Simulation summary

hydroxylated hexagonal La2O3(0001), with 10.0 OH per nm², surface O atom (bonded to O and 5 La; 3.4 Å below the adsorbate-free surface's top heavy atom) beside reacted Cl2 (split into 2 × Cl (on La)), coverage 0.83 per nm² | r2SCAN ΔSCF on r2SCAN+rVV10 geometries (remark: its lab check passed, but had no case like this; one of several forms of this termination; the surface is metastable, as it has a lower form; the substrate's O line converged slowly; other products may be lower; a little less sure, as it converged slowly) | O 1s binding energy shift relative to the substrate peak 2.86 eV | final-state (screening) contribution to the O 1s binding energy shift from the substrate line 0.36 eV
(001)-oriented monoclinic HfO2 on amorphous SiO2, O atom (bonded to 2 Si at 1.61 Å with an angle of 158°; 2.6 Å from the defect's centre; 2.7 Å into the amorphous SiO2 from the interface) at interstitial H (charge -1; 3.1 Å into the amorphous SiO2 from the interface) in a stack | HSE06 ΔSCF (remark: atoms' shifts narrowly missed their lab check; one small model of the interface; includes this model's interface dipole) | ΔEB(O 1s) relative to the average inside defect-free monoclinic HfO2 1.39 eV
amorphous Al2O3 on β-Ga2O3(-201), O atom (bonded to 3 Ga at 1.86 to 1.96 Å; 3.0 Å from the defect's centre; 3.1 Å into the β-Ga2O3 from the interface) at an O vacancy (charge 0; 3.1 Å into the β-Ga2O3 from the interface) in a stack | HSE06 ΔSCF (remark: atoms' shifts narrowly missed their lab check; one small model of the interface; the glass has partly ordered) | O 1s core-level shift relative to the same atom in the defect-free structure -0.03 eV
amorphous Al2O3 with 7.2 OH per nm², O atom (bonded to C and Si, and to Al of the surface) of intact adsorbed SiPh(OMe)3, coverage 0.45 per nm² | HSE06 ΔSCF on r2SCAN+rVV10 geometries (remark: not checked against measurements; one small patch, and a learned potential made the glass; the surface is metastable, as it has a lower form) | core-level O 1s binding-energy shift (relative to O bonded to C and Si in gaseous SiPh(OMe)3, 1.42 and 1.63 Å from its heavy neighbours) 1.01 eV
amorphous In-Ga-Zn oxide (In:Ga:Zn = 2:3:1), O atom (neighbours Ga at 1.95 Å (which has 5 O), In at 2.18 Å (6 O), In at 2.18 Å (6 O), In at 2.32 Å (5 O)), defect-free, quenched sample 4 | HSE06 ΔSCF on r2SCAN geometries (remark: not checked against measurements; a learned potential made the glass) | O 1s XPS binding energy shift vs. the mean over O atoms in the defect-free film -0.52 eV
cubic Y2O3, substitutional Al on the Y site neighboring an O monovacancy, charge -2, on the Y site with 6 O at 2.25 to 2.33 Å, atom: O with 1 Al at 1.83 Å and 3 Y at 2.28 to 2.39 Å, 1.8 Å from the defect | r2SCAN ΔSCF (remark: such values missed their lab check) | O 1s core-level shift relative to the perfect crystal -0.32 eV | O 1s initial-state CLS vs. defect-free bulk -0.29 eV | final-state contribution to the O 1s core-level shift relative to the perfect crystal -0.03 eV
a-HfO2/ML-WS2, O atom (bonded to 2 Hf at 1.91 to 1.97 Å with an angle of 122°; 2.3 Å from the defect's centre; 1.2 Å into the amorphous HfO2 from the interface) at an O vacancy (charge +2; 3.2 Å into the amorphous HfO2 from the interface) in a stack | PBEsol ΔSCF on HSE06+D3(BJ) geometries (remark: atoms' shifts narrowly missed their lab check; one small model of the interface) | O 1s core-level shift relative to the same atom in the defect-free structure 0.89 eV | O 1s chemical shift due to initial-state effects, relative to the same atom in the defect-free system 0.83 eV | final-state component of the O 1s CLS vs. the same atom in the defect-free cell 0.06 eV
amorphous oxide with a metal composition of In:Ga:Zn = 1:1:2, O atom (of a hydroxyl; neighbours Ga at 1.93 Å (which has 4 O), Zn at 2.06 Å (4 O), In at 2.31 Å (6 O); H at 0.982 Å; 0.98 Å from the defect) at interstitial H (charge +1; as a hydroxyl; nearest metals Ga at 2.4 Å, Zn at 2.5 Å, Ga at 2.7 Å, Zn at 2.8 Å and In at 2.9 Å) | HSE06 ΔSCF on r2SCAN geometries (remark: a learned potential made the glass; without the cell's charged background, about 0.2 eV higher per unit of positive charge) | O 1s XPS binding energy shift vs. the mean over O atoms in the defect-free film 2.42 eV
amorphous In-Zn mixed oxide with a molar In-to-Zn ratio of 5:1, random atom, free of defects | r2SCAN ΔSCF (remark: not checked against measurements; a learned potential made the glass) | mean O 1s core-level binding-energy shift over 56 sites (relative to the O mean in the defect-free film) -0.02 eV | lowest O 1s core-level shift among 56 sites, relative to the mean O 1s binding energy of the defect-free film -0.78 eV | highest of 56 site-resolved oxygen 1s binding-energy shifts, with the oxygen mean in the defect-free film taken as zero 0.57 eV | 1σ spread of the O 1s core-level binding-energy shift over 56 sites 0.30 eV | relative O 1s binding energy (O mean in the defect-free film set to zero), mean across the 3 sites with 2 In + 2 Zn coordination -0.08 eV | mean shift in O 1s core-electron binding energy (ΔCEBE) across the 17 sites whose first coordination shell is 3 In, measured from the O average in the defect-free film -0.17 eV
silanol-terminated SiO2 (α-cristobalite, (101) face) with 4.9 single ≡Si–OH sites per nm², O atom (in C9H17N2O3Zr; bonded to 2 O) of the adsorbed product of the step O-Zr(C5H5)(NMe2)2* + O3 → O-Zr(NMe2)2(C5H5O3)* (earlier: ZrCp(NMe2)3 binds at O-H and loses NMe2 as HNMe2), adsorbate coverage of 0.61 per nm² | PBEsol ΔSCF on r2SCAN+rVV10 geometries (remark: not checked against measurements; the product may have lower forms; less sure, as electrons probably drifted into a level that the hole pulls down) | O 1s core-level shift relative to O bonded to 2 O in gas-phase O3 -7.18 eV
clean m-HfO2(001), O atom (bonded to C, and to 2 Hf of the surface) of intact adsorbed Mo(CO)6, adsorbate coverage of 0.95 per nm² | HSE06 ΔSCF on r2SCAN+rVV10 geometries (remark: not checked against measurements; the surface is metastable, as it has a lower form; a bond of the surface opens) | core-level O 1s binding-energy shift relative to O bonded to C in gaseous hexacarbonylmolybdenum -2.48 eV
bare Mo(110), O atom (bonded to H and C, and to 2 Mo of the surface) of intact adsorbed tBuOH, coverage 0.89 per nm² | RPBE ΔSCF on r2SCAN+rVV10 geometries (remark: not checked against measurements) | core-level O 1s binding-energy shift (relative to O bonded to H and C in gaseous tBuOH, after adding the adsorbate-free surface's work function) -0.41 eV